Simulation summary

## low-density non-crystalline InGaZnO₄ (mass density 5.53 g/cm³), In atom (with a share of the trapped electrons; neighbours O at 2.18, 2.23, 2.28 and 2.38 Å; nearest metal Zn at 2.57 Å; 1.72 Å from the defect) at an O vacancy holding one H (charge -1; as H on metal; the missing O was bonded to 3 In and 1 Zn; nearest metals In at 1.7 Å, Zn at 2.0 Å, In at 2.5 Å, In at 2.7 Å and In at 2.8 Å)
LAK ΔSCF on r²SCAN geometries results
remark: not checked against measurements; a learned potential made the glass; it may ionize in a larger cell; metals trap two of the electrons, and in HSE06 such forms are almost never as stable as charge +1; without the cell's charged background, about 0.2 eV higher per unit of positive charge
In 3d core-level shift (CLS) from the mean In binding energy in the pristine film: -0.61 eV